Simulation summary

At the DFT-HSE06 level, a substitutional Pd impurity at the Ti site in rhombohedral BaO3Ti (remark: this charge state isn't settled) shows a d_min(Pd–O), q = +2 of 1.97 Å, an off-centre displacement of the Pd atom at charge +2 of 0.17 Å, a d_min(Pd–O), q = 0 of 1.98 Å, an off-centre displacement of the Pd atom at charge 0 of 0.18 Å, a d_min(Pd–O), q = -2 of 2.18 Å and an off-centre displacement of the Pd atom at charge -2 of 0.15 Å. At the DFT-HSE06 level, an interstitial Pd atom in alpha-quartz GeO2 shows a d_min(Pd–O), q = +3 of 1.91 Å, a d_min(Pd–O), q = +2 of 2.07 Å, a d_min(Pd–O), q = +1 of 2.10 Å, a d_min(Pd–O), q = 0 of 2.03 Å and a d_min(Pd–O), q = -1 of 2.13 Å. According to DD-RSH-CAM, an interstitial Pd atom in cubic La2O3 has a d_min(Pd–O), q = +4 of 2.02 Å, a d_min(Pd–O), q = +2 of 2.06 Å, a d_min(Pd–O), q = +1 of 2.32 Å, a d_min(Pd–O), q = 0 of 2.05 Å, a d_min(Pd–La), q = -3 of 2.70 Å and a d_min(Pd–La), q = -4 of 2.70 Å.